Computed values

*CH2CC → *CH2 + *C2 on the Al-terminated (10-11) facet of Ni2Al3 | rev-vdW-DF2 | stretched C–C distance of the dissociating bond in the transition state: 2.08 angstrom | absolute value of the transition-state imaginary frequency, frozen slab: 368 cm^-1 | ZPE difference between transition state and initial state: -0.09 eV
monoclinic ZrO2 [P21/c], Si on Zr's site next to a vacancy of O, charge 0, on the O site with 3 Zr at 2.05 to 2.16 Å, atom: O with 1 Si at 1.69 Å and 2 Zr at 2.14 to 2.22 Å, 1.7 Å from the defect | PBEsol ΔSCF on r2SCAN geometries (remark: such values missed their lab check) | O 1s BE shift referenced to the same crystallographic site in the pristine host: 0.51 eV | O 1s core-level shift with respect to the site-averaged pristine bulk value: 0.29 eV